Calculated properties

1. LiLa2FeO6 [R-3, #148]: PBEsol+U (remark: not the ground state) largest on-site spin moment 3.004 μ_B
2. Sr2Ag6Sn, film, in (10-10) orientation,, ~10 Å thick, indexed on the ordered crystal's axes: PBEsol calculated E_g 0.00 eV
3. Te2As2S [R-3m, #166]: PET-OMat-S+D3(BJ) (machine-learned potential) formation energy per atom -0.09 eV atom⁻¹
4. YRh2Ga2, film, in (100) orientation,, roughly 8 angstroms thick, using the ordered phase's crystallographic axes, outermost gallium atoms replaced by germanium: r2SCAN density of states within about 0.2 eV of the Fermi energy 0.611 states/eV per atom
5. ThTlTe2Cl [P-1, #2], Se at the Cl position (Se_Cl), site fraction 1/6: r2SCAN+rVV10 (remark: doubtful: the moment doesn't fit the electron count, so bands are partly filled on this k-mesh) total magnetization of the cell 0.694 μ_B, largest on-site spin moment 0.221 μ_B
6. ScZnSn [Pnma, #62], (010)-oriented surface, film thickness 4.3 Å: HSE06 calculated E_g 0.00 eV
7. CeH2P2O6 [P-3m1], sheet, 3 layers: rVV10 electron affinity (EA) 5.40 eV
8. FeAlSi [I4mm], Pb substituting for Al, 1 in 9: r2SCAN density of states within about 0.4 eV of the Fermi energy 0.160 states/eV per atom, DOS spin polarization near E_F 93.13 %, total magnetization of the cell 10 μ_B, largest on-site spin moment 1.477 μ_B
9. SrPdAs [P63/mmc, #194], (11-20)-oriented surface, film thickness 8.5 Å: BLYP workfunction 3.47 eV
10. Ac2S2Te [P-3m1, #164]: TASK electron band mass 0.57 mₑ
11. pyrite-type SiN2, Cr at the Si position (Cr_Si), site fraction 1/16: PET-OMat-S (machine-learned potential) substitutional energy 1.94 eV
12. ordered Zn0.75Cd0.25S0.25Te0.75 [R3m, #160]: Stillinger-Weber (force field) average volume per atom 27.4 A^3/atom